First-principles data

reaction Mo(cyclo[CCHCHCHCHCH])* → Mo* + cyclo[CCHCHCHCHCH]* on Mo/N-terminated β-Mo2N(001) by harmonic transition-state theory on RPBE//rev-vdW-DF2 => log10 of the forward rate constant in s⁻¹ (200 °C) -1.2, log10 of the forward rate constant in s⁻¹ (300 °C) 1.3, log10 of the forward rate constant in s⁻¹ (400 °C) 3.1, log10 of the backward rate constant in s⁻¹ (300 °C, per site at unit coverages) 5.9
reaction B2* → 2 B* on Si-terminated C54-TiSi2(111) by harmonic transition-state theory on RPBE//rev-vdW-DF2 (remark: the saddle has no imaginary mode on a rigid slab; the surface itself rearranges; the barrier may be too low, as DFT didn't follow the whole path) => log10 of the forward rate constant in s⁻¹ (200 °C) -4.2, log10 of the forward rate constant in s⁻¹ (300 °C) -1.2, log10 of the forward rate constant in s⁻¹ (400 °C) 0.9
hydrogen transfer from adsorbed SiHN(C(CH<sub>3</sub>)(NCH<sub>3</sub>))(CH<sub>3</sub>) to the Ru(10-11) surface leaving adsorbed SiN(C(CH<sub>3</sub>)(NCH<sub>3</sub>))(CH<sub>3</sub>) by harmonic transition-state theory on rev-vdW-DF2 (remark: this method missed its lab check on barriers; no saddle, as the path falls straight to the products) => log10 of the forward rate constant in s⁻¹ (200 °C) 9.5, log10 of the forward rate constant in s⁻¹ (300 °C) 10.2, log10 of the forward rate constant in s⁻¹ (400 °C) 10.6, log10 of the backward rate constant in s⁻¹ (300 °C, per site at unit coverages) 5.4
surface reaction HCN* → CH* + N* on the Al-terminated γ-TiAl(110) surface by harmonic transition-state theory on r2SCAN+rVV10//rev-vdW-DF2 (remark: the same calculation in rev-vdW-DF2 missed its lab check on barriers; the slab's lower magnetic state isn't used) => log10 of the forward rate constant in s⁻¹ (200 °C) 7.1, log10 of the forward rate constant in s⁻¹ (300 °C) 8.2, log10 of the forward rate constant in s⁻¹ (400 °C) 9.0, log10 of the backward rate constant in s⁻¹ (300 °C, per site at unit coverages) -5.2, log10 of the reaction probability per collision from the gas (300 °C) 0.0
reaction SiN* → N* + Si* on Si-terminated Mo<sub>3</sub>Si(110) by harmonic transition-state theory on rev-vdW-DF2 (remark: this method missed its lab check on barriers) => log10 of the forward rate constant in s⁻¹ (200 °C) 4.9, log10 of the forward rate constant in s⁻¹ (300 °C) 6.3, log10 of the forward rate constant in s⁻¹ (400 °C) 7.3, log10 of the backward rate constant in s⁻¹ (300 °C, per site at unit coverages) 9.4
splitting of chemisorbed SiClF into adsorbed SiCl and a fluorine adatom on Si-terminated Mo<sub>5</sub>Si<sub>3</sub>(110) by harmonic transition-state theory on RPBE//rev-vdW-DF2 => log10 of the forward rate constant in s⁻¹ (200 °C) 2.7, log10 of the forward rate constant in s⁻¹ (300 °C) 4.4, log10 of the forward rate constant in s⁻¹ (400 °C) 5.5, log10 of the backward rate constant in s⁻¹ (300 °C, per site at unit coverages) 7.3
the reaction Co(acac)* + H* → Co* + Hacac* on Al/Co-terminated CoAl(110), Hacac: acetylacetone (enol), acac: acetylacetonate by harmonic transition-state theory on r2SCAN+rVV10//rev-vdW-DF2 (remark: the same calculation in rev-vdW-DF2 missed its lab check on barriers; the energy of spin polarization is rev-vdW-DF2's; the program warned about an electronic state; may be too high, as its change with spin is borrowed; only an estimate, as no saddle converged; the slab's lower magnetic state isn't used) => log10 of the forward rate constant in s⁻¹ (200 °C, per site at unit coverages) -16.2, log10 of the forward rate constant in s⁻¹ (300 °C, per site at unit coverages) -10.9, log10 of the forward rate constant in s⁻¹ (400 °C, per site at unit coverages) -7.1, log10 of the backward rate constant in s⁻¹ (300 °C, per site at unit coverages) 1.8
scission of CH<sub>3</sub>CHCH<sub>2</sub>* into CH<sub>3</sub>CCH<sub>2</sub>* and H* on the (100) face of the δ phase of Ni<sub>2</sub>Si terminated by Ni (axes b < a < c) by harmonic transition-state theory on RPBE//rev-vdW-DF2 => log10 of the forward rate constant in s⁻¹ (200 °C) 1.2, log10 of the forward rate constant in s⁻¹ (300 °C) 3.2, log10 of the forward rate constant in s⁻¹ (400 °C) 4.6, log10 of the backward rate constant in s⁻¹ (300 °C, per site at unit coverages) 9.1, log10 of the reaction probability per collision from the gas (300 °C) -8.9
reaction Al(C2H5)(Cp)* → Al(Cp)* + C2H5* on Al/Ir-terminated IrAl(110) by harmonic transition-state theory on optB88-vdW//rev-vdW-DF2 (remark: the same calculation in rev-vdW-DF2 missed its lab check on barriers; no saddle, as the path falls straight to the products) => log10 of the forward rate constant in s⁻¹ (200 °C) 1.8, log10 of the forward rate constant in s⁻¹ (300 °C) 3.9, log10 of the forward rate constant in s⁻¹ (400 °C) 5.4, log10 of the backward rate constant in s⁻¹ (300 °C, per site at unit coverages) 4.6
dissociation of adsorbed CF<sub>2</sub>O into adsorbed CFO and F on Rh(211) by harmonic transition-state theory on r2SCAN+rVV10//rev-vdW-DF2 (remark: the same calculation in rev-vdW-DF2 missed its lab check on barriers; the slab's lower magnetic state isn't used) => log10 of the forward rate constant in s⁻¹ (200 °C) 10.5, log10 of the forward rate constant in s⁻¹ (300 °C) 11.0, log10 of the forward rate constant in s⁻¹ (400 °C) 11.3, log10 of the backward rate constant in s⁻¹ (300 °C, per site at unit coverages) 0.7, log10 of the reaction probability per collision from the gas (300 °C) 0.0
reaction TaI* + H* → Ta* + HI* on N-terminated ε-TaN(10-11) by harmonic transition-state theory on rev-vdW-DF2 (remark: this method missed its lab check on barriers; no saddle, and the path may rise further) => log10 of the forward rate constant in s⁻¹ (200 °C, per site at unit coverages) -22.4, log10 of the forward rate constant in s⁻¹ (300 °C, per site at unit coverages) -16.0, log10 of the forward rate constant in s⁻¹ (400 °C, per site at unit coverages) -11.5, log10 of the backward rate constant in s⁻¹ (300 °C, per site at unit coverages) 7.4
the reaction CHCH(O)CHC* + O* → CCHCH(C)O* + OH* on Ir(111) by harmonic transition-state theory on rev-vdW-DF2 (remark: this method missed its lab check on barriers; a much lower path may exist) => log10 of the forward rate constant in s⁻¹ (200 °C, per site at unit coverages) -1.5, log10 of the forward rate constant in s⁻¹ (300 °C, per site at unit coverages) 1.1, log10 of the forward rate constant in s⁻¹ (400 °C, per site at unit coverages) 3.0, log10 of the backward rate constant in s⁻¹ (300 °C, per site at unit coverages) 3.1
splitting of chemisorbed Al(C<sub>2</sub>H<sub>5</sub>)Br into adsorbed Al(C<sub>2</sub>H<sub>5</sub>) and a bromine adatom on Al-terminated Al<sub>3</sub>Ta(110) by harmonic transition-state theory on r2SCAN+rVV10//rev-vdW-DF2 (remark: the same calculation in rev-vdW-DF2 missed its lab check on barriers; the saddle has no imaginary mode on a rigid slab) => log10 of the forward rate constant in s⁻¹ (200 °C) 8.2, log10 of the forward rate constant in s⁻¹ (300 °C) 9.0, log10 of the forward rate constant in s⁻¹ (400 °C) 9.6, log10 of the backward rate constant in s⁻¹ (300 °C, per site at unit coverages) 12.7
the reaction Mo(CH2CHCH2)* → Mo(CH2CHCH)* + H* on Mo(110) by harmonic transition-state theory on RPBE//rev-vdW-DF2 => log10 of the forward rate constant in s⁻¹ (200 °C) 5.3, log10 of the forward rate constant in s⁻¹ (300 °C) 6.7, log10 of the forward rate constant in s⁻¹ (400 °C) 7.7, log10 of the backward rate constant in s⁻¹ (300 °C, per site at unit coverages) 3.6
surface reaction Al(CH<sub>3</sub>CH(CH<sub>2</sub>)CH<sub>3</sub>)Cl<sub>2</sub>(ads) → Al(CH<sub>3</sub>CH(CH<sub>2</sub>)CH<sub>3</sub>)Cl(ads) + Cl(ads) on RhAl(110) with Al/Rh termination by harmonic transition-state theory on optB88-vdW//rev-vdW-DF2 (remark: the same calculation in rev-vdW-DF2 missed its lab check on barriers; no saddle was found on the path) => log10 of the forward rate constant in s⁻¹ (200 °C) 12.2, log10 of the forward rate constant in s⁻¹ (300 °C) 12.6, log10 of the forward rate constant in s⁻¹ (400 °C) 12.8, log10 of the backward rate constant in s⁻¹ (300 °C, per site at unit coverages) 12.5, log10 of the reaction probability per collision from the gas (300 °C) 0.0
the reaction AlHBr2* → AlBr2* + H* on Al-terminated Al3Ti(110) by harmonic transition-state theory on r2SCAN+rVV10//rev-vdW-DF2 (remark: the same calculation in rev-vdW-DF2 missed its lab check on barriers) => log10 of the forward rate constant in s⁻¹ (200 °C) 9.2, log10 of the forward rate constant in s⁻¹ (300 °C) 10.0, log10 of the forward rate constant in s⁻¹ (400 °C) 10.5, log10 of the backward rate constant in s⁻¹ (300 °C, per site at unit coverages) 10.0, log10 of the reaction probability per collision from the gas (300 °C) 0.0
SiI<sub>3</sub>OCH(CH<sub>2</sub>N(CH<sub>3</sub>)<sub>2</sub>)(CH<sub>3</sub>)(ad) → dmap(ad) + SiI<sub>3</sub>(ad) on the Ni/Si termination of NiSi(111), dmap: 1-dimethylamino-2-propoxide by harmonic transition-state theory on rev-vdW-DF2 (remark: this method missed its lab check on barriers; a lower path, on which other bonds change too, may exist; it probably has a faster way to split; only an estimate, as no saddle converged) => log10 of the forward rate constant in s⁻¹ (200 °C) 1.0, log10 of the forward rate constant in s⁻¹ (300 °C) 3.0, log10 of the forward rate constant in s⁻¹ (400 °C) 4.4, log10 of the backward rate constant in s⁻¹ (300 °C, per site at unit coverages) -7.9, log10 of the reaction probability per collision from the gas (300 °C) -2.0
elementary step IrCl(CO)<sub>2</sub>* → Ir(CO)<sub>2</sub>* + Cl* on the Si-terminated (011) surface of IrSi (axes b < a < c) by harmonic transition-state theory on optB88-vdW//rev-vdW-DF2 (remark: the same calculation in rev-vdW-DF2 missed its lab check on barriers) => log10 of the forward rate constant in s⁻¹ (200 °C) 6.0, log10 of the forward rate constant in s⁻¹ (300 °C) 7.2, log10 of the forward rate constant in s⁻¹ (400 °C) 8.0, log10 of the backward rate constant in s⁻¹ (300 °C, per site at unit coverages) 0.5
dehydrogenation of H<sub>2</sub>O<sub>2</sub>* to OOH* by adsorbed N,N'-dimethylacetamidinate to form the adsorbed amidine on Ni(111), HMe-amd: N,N'-dimethylacetamidine, Me-amd: N,N'-dimethylacetamidinate by harmonic transition-state theory on RPBE//rev-vdW-DF2 (remark: a reactant or product has no intact minimum) => log10 of the forward rate constant in s⁻¹ (200 °C, per site at unit coverages) 11.3, log10 of the forward rate constant in s⁻¹ (300 °C, per site at unit coverages) 11.4, log10 of the forward rate constant in s⁻¹ (400 °C, per site at unit coverages) 11.4
elementary step TiHNF* → TiHN* + F* at the N/Ti-terminated (100) surface of TiN by harmonic transition-state theory on rev-vdW-DF2 (remark: this method missed its lab check on barriers) => log10 of the forward rate constant in s⁻¹ (200 °C) -7.3, log10 of the forward rate constant in s⁻¹ (300 °C) -3.8, log10 of the forward rate constant in s⁻¹ (400 °C) -1.3, log10 of the backward rate constant in s⁻¹ (300 °C, per site at unit coverages) 6.3
conversion of H<sub>2</sub>O* + O* to 2 OH* on the Si-terminated TaSi<sub>2</sub>(10-12) slab by harmonic transition-state theory on r2SCAN+rVV10//rev-vdW-DF2 (remark: the same calculation in rev-vdW-DF2 missed its lab check on barriers; the surface itself rearranges) => log10 of the forward rate constant in s⁻¹ (200 °C, per site at unit coverages) 10.8, log10 of the forward rate constant in s⁻¹ (300 °C, per site at unit coverages) 10.9, log10 of the forward rate constant in s⁻¹ (400 °C, per site at unit coverages) 11.0
dissociation of adsorbed MoH into adsorbed Mo and H on Si-terminated hexagonal MoSi<sub>2</sub>(10-11) by harmonic transition-state theory on rev-vdW-DF2 (remark: this method missed its lab check on barriers; the barrier may be too low, as DFT didn't follow the whole path) => log10 of the forward rate constant in s⁻¹ (200 °C) 8.9, log10 of the forward rate constant in s⁻¹ (300 °C) 9.7, log10 of the forward rate constant in s⁻¹ (400 °C) 10.2, log10 of the backward rate constant in s⁻¹ (300 °C, per site at unit coverages) 7.8
the reaction CHCHCCHCHO* + O* → CHCHCCHCO* + OH* on Cu(111) by harmonic transition-state theory on RPBE//rev-vdW-DF2 => log10 of the forward rate constant in s⁻¹ (200 °C, per site at unit coverages) 2.3, log10 of the forward rate constant in s⁻¹ (300 °C, per site at unit coverages) 4.2, log10 of the forward rate constant in s⁻¹ (400 °C, per site at unit coverages) 5.6, log10 of the backward rate constant in s⁻¹ (300 °C, per site at unit coverages) 2.7
reaction Ru(CH3C(CH)C(CH2)CH3)* → Ru* + CH3C(CH)C(CH2)CH3* on Ru/Si-terminated CsCl-type RuSi(110) by harmonic transition-state theory on RPBE//rev-vdW-DF2 (remark: a much lower path may exist; an earlier saddle may be higher; only an estimate, as no saddle converged) => log10 of the forward rate constant in s⁻¹ (200 °C) -7.6, log10 of the forward rate constant in s⁻¹ (300 °C) -4.1, log10 of the forward rate constant in s⁻¹ (400 °C) -1.7, log10 of the backward rate constant in s⁻¹ (300 °C, per site at unit coverages) 7.6